Simulation summary

compound & case & theory & remark & out-of-plane polarization in the film's middle as a share of the bulk's [%] \\
\hline
MFM capacitor at 0 V (ferroelectric: tetragonal P4mm PbTiO$_3$ (001), both electrodes: Pt (001)) & 17 cation planes thick, ending in TiO2, fcc Pt strained to fit the film, abrupt single-domain model, with Sn in place of all the outermost cations at its top interface, polarized toward the top interface & r2SCAN+rVV10 & not checked against measurements; carriers spilled into the film in r2SCAN+rVV10, so barriers and fields reflect a pinned band edge, not the interface & 114 \\
short-circuited TiB$_2$/wz-Al$_{0.75}$Sc$_{0.25}$N/TiB$_2$ heterostructure (B-terminated electrodes, all layers (0001)-oriented) & thickness 8 cation layers, zigzag-chain ordering of the minority cation, TiB$_2$ in the AlB$_2$ structure strained to the film's in-plane lattice, single domain, abrupt interfaces & r2SCAN+rVV10 & not checked against measurements; the electrode is strained by up to 6.8% & 105 \\
a shorted capacitor of polar (Pca21) Hf0.5Zr0.5O2 (001) between Ni(001) electrodes & 8 cation planes thick, ordered alloy, fcc Ni strained to fit the film, abrupt single-domain model, polarization counted from cubic fluorite & r2SCAN+rVV10 & not checked against measurements & 108 \\
short-circuited Ru(0001)/Hf$_{0.5}$Zr$_{0.5}$O$_2$(111)/Ru(0001) capacitor with a polar Pca2_1 film & 6 cation planes thick, ordered alloy, hcp Ru strained to fit the film, abrupt single-domain model, polarization counted from cubic fluorite, with Y in place of all the outermost cations and 1/2 O removed for each outermost cation at its top interface, polarized away from the top interface & r2SCAN+rVV10 & not checked against measurements & 84 \\
a shorted capacitor of wurtzite AlN (0001) between Mo(110) electrodes & 8 cation planes thick, bcc Mo strained to fit the film, abrupt single-domain model & r2SCAN+rVV10 & not checked against measurements & 101 \\
MFM capacitor at 0 V (ferroelectric: tetragonal P4mm KNbO$_3$ (001), both electrodes: Ir (001)) & 17 cation planes thick, ending in NbO2, fcc Ir strained to fit the film, abrupt single-domain model & r2SCAN+rVV10 & not checked against measurements; carriers spilled into the film in r2SCAN+rVV10, so barriers and fields reflect a pinned band edge, not the interface & 68 \\
short-circuited Al(111)/wurtzite Al$_{0.67}$Sc$_{0.33}$N(0001)/Al(111) capacitor & 8 cation planes thick, ordered alloy with zigzag chains of the rarer cation, fcc Al strained to fit the film, abrupt single-domain model, with 1/3 H added for each outermost cation at its top interface, polarized toward the top interface & r2SCAN+rVV10 & not checked against measurements; an electrode reconstructed & 100 \\
short-circuited Ru(0001)/HfO$_2$(111)/Ru(0001) capacitor with a polar Pca2_1 film & monodomain layer 6 cation planes thick, abrupt junctions, hcp Ru strained to be commensurate with it, P taken as the difference from cubic fluorite & r2SCAN+rVV10 & not checked against measurements & 108 \\
short-circuited capacitor of tetragonal P4mm KNbO$_3$(001) with Rh-terminated RhAl(001) electrodes & 17 cation layers, KO-terminated, CsCl-type RhAl strained to match the film, abrupt interfaces, single domain & r2SCAN+rVV10 & not checked against measurements; the electrode is strained by up to 5.6%; carriers spilled into the film in r2SCAN+rVV10, so barriers and fields reflect a pinned band edge, not the interface & 67 \\
(001)-oriented SrNbO$_3$/P4mm-PbZr$_{0.5}$Ti$_{0.5}$O$_3$/SrNbO$_3$ heterostructure with NbO$_2$-terminated electrodes under short-circuit boundary conditions & 17 cation planes thick, ending in PbO, ordered alloy, cubic perovskite SrNbO3 strained to fit the film, abrupt single-domain model & r2SCAN+rVV10 & not checked against measurements; carriers spilled into the film in r2SCAN+rVV10, so barriers and fields reflect a pinned band edge, not the interface & 95 \\
(001)-oriented SrRuO$_3$/P4mm-PbTiO$_3$/SrRuO$_3$ heterostructure with SrO-terminated electrodes under short-circuit boundary conditions & 17 cation planes thick, ending in TiO2, cubic perovskite SrRuO3 strained to fit the film, abrupt single-domain model, with Hf in place of all the outermost cations at its top interface, polarized toward the top interface & r2SCAN+rVV10 & not checked against measurements; a band edge is near the Fermi level in r2SCAN+rVV10, so carriers may spill into the film & 65 \\
short-circuited W(110)/Hf$_{0.5}$Zr$_{0.5}$O$_2$(001)/W(110) capacitor with a polar Pca2_1 film & thickness 8 cation layers, ordered alloy, bcc-W strained to the film's in-plane lattice, single domain, abrupt interfaces, cubic fluorite as the polarization reference, top interface enriched by 1/2 H per outermost cation, polarization pointing up & r2SCAN+rVV10 & not checked against measurements & 105 \\
a shorted capacitor of tetragonal (P4mm) BaTiO3 (001) between O-ended RuO2(110) electrodes & 11 cation planes thick, ending in TiO2, rutile RuO2 strained to fit the film, abrupt single-domain model & r2SCAN+rVV10 & not checked against measurements & 57 \\
short-circuited Cr(111)/wurtzite Al$_{0.75}$Sc$_{0.25}$N(0001)/Cr(111) capacitor & single-domain ordered alloy film of 8 cation planes, less abundant cation in zigzag chains, atomically sharp contacts to bcc chromium strained to the film & r2SCAN+rVV10 & not checked against measurements; the electrode is strained by up to 7.1%; an electrode reconstructed & 99 \\
short-circuited Mo(110)/Hf$_{0.5}$Zr$_{0.5}$O$_2$(001)/Mo(110) capacitor with a polar Pca2_1 film & 8 cation planes thick, ordered alloy, bcc Mo strained to fit the film, abrupt single-domain model, polarization counted from cubic fluorite, with 1/6 O removed for each outermost cation at its top interface, polarized toward the top interface & r2SCAN+rVV10 & not checked against measurements & 99 \\
a shorted capacitor of tetragonal (P4mm) BaTiO3 (001) between SrO-ended SrRuO3(001) electrodes & 17 cation planes thick, ending in TiO2, cubic perovskite SrRuO3 strained to fit the film, abrupt single-domain model, with Hf in place of all the outermost cations at its top interface, polarized away from the top interface & r2SCAN+rVV10 & not checked against measurements & 72 \\